Simulation summary

Q: What does r²SCAN give for the (20-21) surface of CoAuO2 (P63/mmc) (no spin) (remark: may be polar)?
A: The E_surf is 1.4 J/m^2.

Q: What does r2SCAN+rVV10 give for a (10-11) slab of trigonal Hg3AsF6 (P-31m, No. 162)?
A: The E_surf is 0.4 J/m^2.

Q: What does r2SCAN+rVV10 give for a (0001) slab of trigonal Al2SeS (P3m1, No. 156) (remark: may be polar)?
A: The E_surf is 0.1 J/m^2.

Task: estimate the r²SCAN result for a (110) slab of tetragonal Sc2AlSi2 (P4/mbm, No. 127).
Answer: E_surf 1.5 J/m^2

Q: What does r²SCAN give for a (101) slab of tetragonal ErNiRh2B (P4/mmm, No. 123) (without spin polarization)?
A: The E_surf is 2.2 J/m^2.

Task: estimate the r²SCAN result for a (10-11) slab of rhombohedral Ti3Nb3Sn2 (R32, No. 155).
Answer: E_surf 1.7 J/m^2

Task: estimate the GGA-PBEsol result for a (10-11) slab of hexagonal TiCrC2 (P6_3/mmc, No. 194) (without spin polarization).
Answer: E_surf 2.9 J/m^2

Task: estimate the r²SCAN result for a (10-11) slab of Hf2AlN MAX phase (P6_3/mmc, No. 194).
Answer: E_surf 1.9 J/m^2

Q: What does r²SCAN give for a (110) slab of cubic Y4MgCo (F-43m, No. 216)?
A: The E_surf is 1.1 J/m^2.

Task: estimate the r²SCAN result for a (110) slab of Heusler Ni2NbGa (Fm-3m, No. 225) (without spin polarization).
Answer: E_surf 2.0 J/m^2

Q: What does r2SCAN+rVV10 give for the (0001) surface of Tb (R-3m)?
A: The E_surf is 1.2 J/m^2.

Q: What does r2SCAN+rVV10 give for a (001) slab of tetragonal Ta5S2 (I4/mmm, No. 139)?
A: The E_surf is 0.4 J/m^2.

Task: estimate the r²SCAN result for the (211) surface of Fe2CoB2 (P4/mbm).
Answer: E_surf 2.7 J/m^2

Q: What does r²SCAN give for a (001) slab of tetragonal CaHo2Zn3 (P4/mmm, No. 123)?
A: The E_surf is 1.1 J/m^2.

Q: What does r²SCAN give for a (20-21) slab of hexagonal TbPt2Cu3 (P6/mmm, No. 191)?
A: The E_surf is 1.6 J/m^2.

Q: What does r²SCAN give for a (110) slab of tetragonal BaLaMgRuO6 (I-4, No. 82) (remark: may be polar)?
A: The E_surf is 1.3 J/m^2.

Task: estimate the r2SCAN+rVV10 result for a (001) slab of stannite Cu2HgSiTe4 (I-42m, No. 121) (remark: may be polar).
Answer: E_surf 0.9 J/m^2

Q: What does r²SCAN give for a (100) slab of orthorhombic La3BiTe2 (Cmmm, No. 65)?
A: The E_surf is 0.5 J/m^2.

Task: estimate the r²SCAN result for a (010) slab of mullite-type Al5O6(BO3).
Answer: E_surf 1.5 J/m^2

Task: estimate the r²SCAN result for a (013) slab of orthorhombic La4O4S3 (Amm2, No. 38).
Answer: E_surf 0.8 J/m^2

Q: What does GGA-PBEsol give for the (150) surface of CaNiIn4 (Cmcm) (no spin)?
A: The E_surf is 0.9 J/m^2.

Q: What does r²SCAN give for a (201) slab of tetragonal LaPd2Al2 (P4/nmm, No. 129)?
A: The E_surf is 1.3 J/m^2.

Task: estimate the r²SCAN result for a (10-10) slab of hexagonal InZr4N3 (P6_3/mmc, No. 194).
Answer: E_surf 1.8 J/m^2

Q: What does r²SCAN give for a (110) slab of triclinic Sr2La2MgZr3O12 (P1, No. 1)?
A: The E_surf is 1.2 J/m^2.

Q: What does r2SCAN+rVV10 give for a (010) slab of Magnéli phase V6O11?
A: The E_surf is 1.3 J/m^2.

Task: estimate the r²SCAN result for the (111) surface of YSn2 (Cmcm).
Answer: E_surf 0.8 J/m^2

Q: What does r2SCAN+rVV10 give for the (102) surface of MgIn2Te4 (I-4)?
A: The E_surf is 0.5 J/m^2.

Q: What does r²SCAN give for a (01-12) slab of rhombohedral CsMnH3 (R-3m, No. 166)?
A: The E_surf is 0.3 J/m^2.

Task: estimate the GGA-PBEsol result for a (121) slab of orthorhombic V3N2 (Pmn2_1, No. 31).
Answer: E_surf 2.8 J/m^2

Task: estimate the r²SCAN result for a (010) slab of monoclinic Hf5TiC5 (C2/m, No. 12).
Answer: E_surf 1.7 J/m^2

Task: estimate the r2SCAN+rVV10 result for a (0001) slab of trigonal LiSb4Te7 (P-3m1, No. 164).
Answer: E_surf 0.2 J/m^2

Q: What does r²SCAN give for a (001) slab of tetragonal Y4Co3Ga16 (P4/mmm, No. 123) (without spin polarization)?
A: The E_surf is 1.1 J/m^2.